r2SCAN+rVV10 predicts that a polar o-phase (Pca21) Hf0.5Zr0.5O2 (011) film with 8 layers of metal ions and vacuum on both sides (polar axis c, Hf and Zr in alternate planes, at +1.5% biaxial strain, with 1 × (OH⁻ added on the positive face and H⁺ added on the negative face) per 39 Å² cell) (remark: not checked against measurements) has a mean cation Bader charge Q_B in cation layer 7 from the positively polarised surface of 2.68 e and a mean cation Bader charge Q_B in cation layer 8 from the positively polarised surface of 2.61 e.
r2SCAN+rVV10 gives a polar o-phase (Pca21) HfO2 (110) film with 7 layers of metal ions and vacuum on both sides (polar axis c, bare) (remark: not checked against measurements) an avg. cation Bader charge, cation layer no. 7 from higher-vacuum-level surface of 2.58 e.